DFT results

Task: estimate the DFT (r2SCAN) result for NaO₂Ru (space group C2/m, monoclinic) (treated as non-magnetic).
Answer: mass density 6.14 g cm⁻³, energy of cohesion 4.56 eV/atom and DOS at the Fermi level 0.758 per eV per atom